Al0.25Ga0.75P/GaAs0.25P0.75 heterojunction, coherently strained to (001)-oriented Al0.3125Ga0.6875P / HSE06 + SOC / electron barrier from the first layer into the second 0.132 eV / hole barrier from the first layer into the second -0.361 eV / calculated first layer's gap 2.235 eV / calculated second layer's gap 2.006 eV